formula	system	method	minimum Ga-O distance [Å]
gaseous Ga(acac)2⁻	singlet, rearranged, anion of: bis(acetylacetonato)gallium	ωB97X-D3(BJ)	2.067